According to PBEsol, Ruddlesden-Popper Sr₅Ti₄O₁₃ with 1 Sr replaced by Ca per 2 formula units (stress-free, space group P1, the ideal Ruddlesden-Popper cell's axes a ≤ b, single domain at 0 K and fixed strain) (remark: the same calculation in r2SCAN+rVV10 missed its lab check; a very soft mode makes the permittivity uncertain along one axis; functionals disagree over twofold along one direction; the cell is polar, so this may be a frozen ferroelectric's response) has a mean static dielectric constant ε_0 of 530, a static dielectric constant ε_0 in the a direction of 1140, a static dielectric constant along b of 408 and a c-axis static dielectric constant of 54.7.
According to dielectric-dependent range-separated hybrid r2SCAN, W on Se's site in free-standing monolayer 2H-MoSe2 (remark: such values missed their lab check) has a (+2/+1) level relative to the valence band maximum of -0.06 eV, a (+2/+1) level's depth below the conduction band minimum of 2.49 eV, a vacuum-referenced (+2/+1) charge transition level of -6.04 eV, a (+1/0) level relative to the valence band maximum of 1.07 eV, a (+1/0) level's depth below the conduction band minimum of 1.37 eV and a vacuum-referenced (+1/0) charge transition level of -4.92 eV.
According to TASK, extra N atom at an interstitial site near the amorphous Al₂O₃/amorphous InGa₃Zn₂O₈ interface (0.7 Å into the amorphous InGa3Zn2O8 from interface 2, bonded to 1 In + 2 O at charge +3, bonded to 1 Ga + 1 O + 2 Zn at charge -1) (remark: one site in one model; the glass itself may hold the carrier; the same calculation in HSE06 missed its lab check) has a 0/-1 trap level above the valence band edge of amorphous InGa₃Zn₂O₈ of 2.30 eV.
At the CCSD(T)//ωB97X-D3(BJ) level, the gas-phase ion-pair formation e⁻ + Si(OMe)2(OEt) → Si(OMe)(OEt)⁺ + OCH3⁻ + e⁻ (remark: not checked against measurements) shows a thermochemical onset at 0 K of 9.79 eV.